Formula, Symmetry, Case, Functional, Calculated bandgap [eV]
In4Sb3PS4, #8, at the lattice parameters of In4As3PS4, DFT-PBEsol, 0.00